DFT results

Pt9Zn2In [P4/mmm] was studied in r2SCAN, where its density of states at the Fermi level with spin-orbit coupling equals 0.88 per eV per atom.
MgAl2O4 [R3m] was studied in r2SCAN shifted to the HSE06 gap, where its refractive index in the long-wavelength limit equals 1.67, its optical permittivity ε_opt equals 2.79, its RI at 589 nm equals 1.68, its Δn(λ → ∞) equals 0.000, its birefringence at 589 nm equals 0.000 and its V_d equals 78. Experimentally, MgAl2O4 (Fd-3m) has an electronic permittivity of 2.96 (square of refractive index). Experimentally, MgAl2O4 (spinel, Fd-3m) has a refractive index of 1.72 (visible light).
Ba3Pt4Ga4 [Cmcm, No. 63] was studied in r2SCAN, where its nearest-neighbour Pt–Ga distance equals 2.46 Å and its nearest-neighbour Ba–Pt distance equals 3.28 Å.
beta-diniobium nitride [P-31m, No. 162] was studied in r2SCAN, where its average interband contribution to Im(ε) in the 800–2500 nm range equals 29.
Fe(OH)Cl [P21/c] was studied in r2SCAN+U+rVV10 shifted to the HSE06 gap, where its n (λ = 589 nm, E nearly ⊥ ab) equals 1.81, its refractive index n along [010] at λ = 589 nm equals 1.82 and its 589 nm refractive index along an indicatrix axis inclined at 6° to a equals 1.85.
MgCoSiO4 [Pnma, No. 62] was studied in r2SCAN+U shifted to the HSE06 gap, where its threshold energy for direct absorption of 1 per micrometer equals 4.95 eV, its computed absorption onset energy minus bandgap equals 0.40 eV, its threshold energy for direct absorption of 10 per micrometer equals 6.26 eV, its direct absorption coefficient at 589 nm equals 0.00 per μm and its photovoltaic efficiency limit of a 0.5 μm film from direct optical transitions equals 0.0 %.
Within r2SCAN+SOC, Al10Si2O19 [Pm, No. 6] is found to have a VB spin splitting of 0.00 meV and a conduction-band spin splitting of 0.00 meV.
LaZn4Ga2 [Cmmm, No. 65] was studied in r2SCAN, where its mean La Bader volume equals 22.8 Å^3, its mean Zn Bader volume equals 16.1 Å^3 and its mean Ga Bader volume equals 19.3 Å^3.